Calculations on Au2C4GeHf8Si (No. 44) with LDA (VWN) (remark: doubtful: it includes the strain energy of another functional's geometry) yield a mixing enthalpy with respect to P-6m2 Hf4AuGeC2 and P-6m2 Hf4AuSiC2 of 0.579 meV per atom.